With vdW-DF-C09, we obtain for the Pt(Ag) defect (14-fold site) in LaAg8Cu4 (C2/m) (1 of 16 replaced) (remark: doubtful: it includes the strain energy of another functional's geometry) a substitution energy of -0.62 eV.